Simulation summary

NbZr₂TaSi₄ [Pmmm, No. 47] by DFT-LDA (remark: doubtful: it includes the strain energy of another functional's geometry) => formation energy -0.45 eV/atom
9R-BaGeO₃ by GGA-PBEsol => formation energy -2.28 eV/atom
SnTi₂SrS₆ [P4/mmm, No. 123] by r²SCAN (remark: doubtful: it includes the strain energy of another functional's geometry) => formation energy -1.25 eV/atom
MgZnSe2 [R-3m] by GGA-PBEsol => formation energy -0.81 eV/atom
BiSbTe₃ [P2₁/m, No. 11] by r2SCAN+rVV10 (remark: doubtful: it includes the strain energy of another functional's geometry) => formation energy -0.19 eV/atom
Ti₂KCP [P4mm, No. 99] by DFT-LDA => formation energy -0.44 eV/atom
MgO by rSCAN => formation energy -2.98 eV/atom; vs expt.: formation enthalpy -143.84 kcal/mol (fcc, 298 K)
Pb₂SbVO₆ [Pmm2, No. 25] by LAK (remark: doubtful: it includes the strain energy of another functional's geometry) => formation energy -1.81 eV/atom